Compound & Case & Theory & Remark & Log10 of the Eyring rate per bond in s⁻¹ (80 °C, 1 mol/L of preassociated etchant) \\
\hline
reaction of SiH$_{2}$F-SiH$_{3}$ with H$_{2}$O$_{2}$/HCl in water (Si-Si bond oxidation, silicon cluster model) & one-step oxidation by 1 molar preassociated etchant with 3 added explicit waters & DLPNO-CCSD(T)/CBS//B3LYP-D4 plus ωB97M-V/SMD solvation & this method missed its lab check; the change with temperature is unreliable & -2.6 \\